reaction Ru(EtCp)(dmpd)(g) + 14 NH3(g) → Ru(s) + 14 HCN(g) + 24 H2(g), dmpd: 2,4-dimethylpentadienyl by r²SCAN+rVV10//rev-vdW-DF2 (remark: this method missed its lab check, putting depositions too far uphill) -> reaction energy from total electronic energies 34.41 eV, Gibbs free energy of reaction at 200 °C and 1 bar partial pressure of each gas 14.12 eV, Gibbs free energy of reaction at 300 °C and 1 bar partial pressure of each gas 11.04 eV, Gibbs free energy of reaction at 400 °C and 1 bar partial pressure of each gas 7.90 eV
Cl substituting for Co at the coincidence interface of B20 CoSi(001) with two sheets of graphene, 0.77 nm² per solute atom, 4:15 coincidence of surface unit cells, 15° in-plane rotation, strain in graphene of 0.8% and -3% by r²SCAN+rVV10 (remark: the same calculation in r2SCAN missed its lab check; an idealized interface, with no sites tried inside the graphene; may not be fully relaxed; the host has moments that may be an artifact; the interface was relaxed in a higher electronic state) -> Δ(2γ_int) per solute atom in the Rice-Wang model, solute on the CoSi fracture surface (negative = embrittling) -1.78 eV, change in work of separation per unit area, solute on the CoSi fracture surface -0.37 J/m^2
zinc-blende SiGe (F-43m), Rh on Si's site, an ordered alloy, net spin 1 μB at charge 0 and 0 μB at charge -1 by r²SCAN + one-dimensional multiphonon theory with HSE06 coupling (remark: the same atoms are lower as another defect; the carrier changes its orbital on the way; a real capture probably passes through an excited state; from an extrapolated curve; depends on where the coupling is taken; such values missed their lab check badly, and real capture can be far faster) -> σ_n (direct multiphonon, 300 K, q = 0) 1.6e-15 cm²
gas-phase reaction Sb(CF3)3 → Sb(CF3)2 + CF3 by a collision-limit estimate on ωB97M-V//PBE0-D3(BJ) (remark: not checked against measurements) -> log10 of the upper-bound first-order rate constant (s⁻¹) in the high-pressure limit at 200 °C -5.6, log10 of the upper-bound first-order rate constant (s⁻¹) in the high-pressure limit at 300 °C -1.2, log10 of the upper-bound first-order rate constant (s⁻¹) in the high-pressure limit at 400 °C 1.9
thermal ALD of molybdenum by successive exposures of Mo(110) to bis(ethylcyclopentadienyl)molybdenum dihydride and (CH3)2NNH2, doses: 10 Pa for 2 s then 100 Pa for 10 s, with 5 s purges by a mean-field microkinetic model on RPBE//rev-vdW-DF2 (worse than guessing on published processes) (remark: this model missed its lab check; the precursor already loosens a ligand as it lands; the model has no sink for the precursor's carbon, so any that stays limits growth; no growth of Mo, with solid C favoured; that may be false, as this functional puts deposition too far uphill) -> net Mo gain per ALD cycle at a substrate temperature of 200 °C 0.00 atoms/nm²
a free-standing (110) film of 4 cation layers cut from tetragonal (P42/nmc) HfO2, indexed on a 3.6 × 3.6 × 5.2 Å cell, with 2 H2O taken up on each face per 26 Å² cell by LDA on r²SCAN+rVV10 geometries (remark: the same calculation in r2SCAN+rVV10 missed its lab check) -> surface energy (mean of both faces, relative to the crystal and free H2O at 0 K) -0.7 J/m^2
gas-phase dissociative electron attachment e⁻ + SiH3(CH2tBu) → SiH3⁻ + CH2tBu by r²SCAN-D4//ωB97X-D3(BJ) (remark: not checked against measurements) -> thermodynamic threshold energy at 0 K 2.01 eV
two-atom system of uncharged Be and Te in free space, energetically most favorable electronic state identified by scalar-relativistic r²SCAN -> highest occupied molecular orbital energy at a separation of 0.125 Å -2.23 eV, highest occupied molecular orbital energy at a separation of 0.15 Å -1.20 eV, highest occupied molecular orbital energy at a separation of 0.2 Å -7.78 eV, highest occupied molecular orbital energy at a separation of 0.25 Å -7.27 eV, highest occupied molecular orbital energy at a separation of 0.3 Å -6.53 eV, highest occupied molecular orbital energy at a separation of 0.35 Å -5.82 eV
layer of H adatoms on the Si-terminated TiSi(210) surface (b < c < a setting), slab area 0.97 × 10⁻¹⁴ cm² per cell by r²SCAN+rVV10//rev-vdW-DF2 (remark: not checked against measurements) -> adlayer formation energy per adsorbate at 1.0/nm², with gas-phase H2 as the reference state -0.28 eV, adlayer formation energy per adsorbate at 4.1/nm², with gas-phase H2 as the reference state -0.25 eV, adlayer formation energy per adsorbate at 6.2/nm², with gas-phase H2 as the reference state -0.18 eV, adlayer formation energy per adsorbate at 8.2/nm², with gas-phase H2 as the reference state -0.17 eV, adlayer formation energy per adsorbate at 10.3/nm², with gas-phase H2 as the reference state -0.17 eV, adlayer formation energy per adsorbate at 12.3/nm², with gas-phase H2 as the reference state -0.17 eV
gas-phase DEA channel Ta(OH)3 + e⁻ → Ta(OH)2 + OH⁻ by B2GP-PLYP-D3(BJ)//ωB97X-D3(BJ) (remark: not checked against measurements; a ground state's spin is unsure; spin-contaminated) -> thermodynamic threshold energy at 0 K 3.60 eV
hydrogen-covered GaN(0001), reaction GaCl(g) → GaCl* (adsorption of a growth species), θ_H = 0.75 ML, cell area 1.05 nm² by r²SCAN+rVV10 (remark: not checked against measurements) -> adsorption energy E_ad (more negative means stronger binding) -1.85 eV
Bi5ZnK6 (Pmmn), structure optimized with r2SCAN, axes chosen so that b > c > a by PBEsol (remark: without dispersion, so weakly bound layers or chains may lie too far apart; its Fermi surface is small, so slight doping could change this greatly) -> resistivity–mean free path product for transport along a, constant-λ approximation 53.8 ×10⁻¹⁶ Ω m², resistivity–mean free path product for transport along b, constant-λ approximation 5480 ×10⁻¹⁶ Ω m², (ρ₀λ)_c, constant mean free path 9230 ×10⁻¹⁶ Ω m², ρλ (constant λ, from direction-averaged σ) 159 ×10⁻¹⁶ Ω m²
breakdown of CCHCH(O)CHC already adsorbed on iridium (111) into CCHCHO* and CHC* by rev-vdW-DF2 (remark: this method missed its lab check) -> activation energy from the adsorbed reactant 0.87 eV
Y-doped Pca21 HfO2 (Y_Hf + V_O pair at a head-to-tail 90° DW, wall plane (011)), a twin that exchanges b and c, by the operation (a,c,b), charge +1, defect at (0, 0, 0) and (0.25, -0.25, -0.25) of the non-polar parent's cell, 3-fold O site, one defect per 74 Å² of wall, wall moving with oxygen staying in its cation tetrahedron by r²SCAN on r²SCAN+rVV10 geometries (remark: not checked against measurements; the periodic cell distorts the wall's potential step; the wall slides freely from some places; only estimated from the clean wall's barrier; uncorrected for its images' field, which can attract the wall) -> highest overall energy barrier for domain-wall motion past the defect in the easier direction 0.730 eV, highest overall energy barrier for domain-wall motion past the defect in the harder direction 0.731 eV
In5IrLa (P4/mmm), relaxed using the r2SCAN functional by r²SCAN + Boltzmann transport with a constant mean free path (remark: this method missed its lab check; the bands' parts of the mean Hall coefficient nearly cancel, so unequal scattering could change even its sign) -> Hall carrier density at 295 K from the absolute value of the average Hall coefficient 5.70 ×10²² cm⁻³, Hall mobility μ_H at 295 K per nanometer of mean free path 0.608 cm²/Vs
Al(EtCp)Cl2 adsorbed on Al-terminated RuAl(100) by detailed balance with unit sticking on RPBE//rev-vdW-DF2 (remark: the same calculation in rev-vdW-DF2 missed its lab check on binding energies) -> desorption rate constant at 200 °C, log10(k/s⁻¹) 9.1, desorption rate constant at 300 °C, log10(k/s⁻¹) 10.8, desorption rate constant at 400 °C, log10(k/s⁻¹) 12.0
SiICH3 on Si-terminated hexagonal MoSi2(10-11) by rev-vdW-DF2 -> net adsorbate charge (Bader partitioning of the electron density) -0.04 e, ΔΦ (after minus before adsorption) at one adsorbate per 1.07 nm² -0.44 eV, harmonic ν_max of the adsorbate 3032 1/cm
gas-phase reaction Al(N(CH3)2)2F → Al(N(CH3)2)F + N(CH3)2 by a collision-limit estimate on PBE0-D3(BJ) with Lindemann falloff (remark: not checked against measurements) -> log₁₀ k_ub (s⁻¹), upper bound at T = 300 °C and p(N2) = 100 Pa -12.9
gas-phase dissociation Mo(NtBu)(NMe2)⁺ → Mo(NtBu)⁺ + NMe2 by ωB97M-V//ωB97X-D3(BJ) (remark: not checked against measurements; a ground state's spin is unsure) -> D(0 K) 3.14 eV
bare MgO(100), reaction Hf(NMe2)4 → Hf(NMe2)3* + NMe2* (dissociative adsorption), 1.41 nm² cell by r²SCAN+rVV10 -> ΔZPE_ads before reaction -0.03 eV
glassy InGaZnO4, O atom (of a hydroxyl; neighbours Zn at 2.00 Å (which has 4 O), Zn at 2.15 Å (4 O), In at 2.18 Å (6 O); H at 0.979 Å; 0.98 Å from the defect) at interstitial H (charge +1; as a hydroxyl; nearest metals Zn at 2.5 Å, Zn at 2.5 Å, In at 2.6 Å, Zn at 2.7 Å and Ga at 3.1 Å) by r²SCAN ΔSCF (remark: a learned potential made the glass; includes a lasting rearrangement of the glass; without the cell's charged background, about 0.2 eV higher per unit of positive charge) -> O 1s XPS binding energy shift vs. the mean over O atoms in the defect-free film 1.68 eV
beta-Si3N4 (P63/m), interstitial Si, net spin 0 μB at charge -2 and 1 μB at charge -3 by HISS (remark: such barriers missed their lab check, and real ones can be far lower) -> Marcus barrier for conduction-band electron capture by the -2 charge state 0.06 eV, Marcus barrier for hole capture in charge state -3 2.07 eV
monolayer MoS2, after adsorbing 8.6 O per nm², 1.40 nm² cell by HSE06//r²SCAN+rVV10 (remark: a rebuilt layer, which a real surface needn't reach) -> highest occupied energy level of the slab with respect to vacuum -7.35 eV, E_CBM − E_vac of the slab -6.75 eV
HfSiO4 with an amorphous structure, one H2O molecule by transition-state theory on r²SCAN+rVV10 (remark: not checked against measurements; a learned potential made the glass; for the intact gas, which may also react with the glass; uncertain by an order of magnitude or more; a real film may be far more permeable; in some cells a lower path may be missing, or the barrier is only a lower bound for its path, or the gas only turns or shifts at the saddle, or one of the path's saddles is unconfirmed, so the barrier may be too low) -> log10 of the permeability coefficient in mol/(m·s·Pa) at infinite dilution and 200 °C, median over 5 simulation cells -20.1, log10 of the permeability coefficient in mol/(m·s·Pa) at infinite dilution and 400 °C, median over 5 simulation cells -18.8, log10 of the permeability coefficient in mol/(m·s·Pa) at infinite dilution and 900 °C, median over 5 simulation cells -17.4